Computed values

We ran LDA on V3W5 in Im-3m and found that its density of states within about 0.2 eV of the Fermi level is 0.539 states/eV per atom.
When TaRuRhAl in I-4m2 is calculated with HSE06, the density of states within about 0.2 eV of the Fermi level is 0.218 states/eV per atom and the mean Fermi velocity is 7.568 10⁵ m/s.
When V2NiPt2Pd in Pmm2 is calculated with r²SCAN+rVV10, the density of states within about 0.4 eV of the Fermi level is 0.751 states/eV per atom.
We ran HSE06 on Ca3AlO in Pm-3m (uniaxially strained by -0.5% along [110]) (remark: doubtful: the k-mesh, or the interpolation on it, may be too coarse) and found that its energy relative to the unstrained cell is 0.193 meV/atom and its uniaxial stress, positive in tension is -0.548 GPa.
We ran Stillinger-Weber (force field) on Hg4SSeTe2 in I-42m (uniaxially strained by -2.4% along [110]) and found that its volume is 29.7 Å³ per atom.
When chalcopyrite InGaP2 in I-42d is calculated with WC, the calculated band gap is 1.05 eV. Experiment gives InGaP2 (phase not stated) a band gap of 1.86 eV (lattice-matched to GaAs; varies with ordering).
When ordered In0.5Ga0.5Te in P3m1 (+1.2% biaxial strain parallel to (0001)) is calculated with PET-OMat-S+D3(BJ) (machine-learned potential), the volume is 32.9 Å³ per atom.
We ran PBEsol on CeAu2Mg in Fm-3m and found that its magnetic moment is 0.14 μB per atom.